DFT results

RhAl (110) face, CsCl-type, carrying 8.0 deposited hydrogen atoms per square nanometre, put down at random and annealed, averaged over 2 independent structures, in-plane cell area 100 Å² by r2SCAN → mean Al–H bond distance across the interface between added atoms and substrate 1.92 Å, mean Rh–H bond distance across the interface between added atoms and substrate 1.77 Å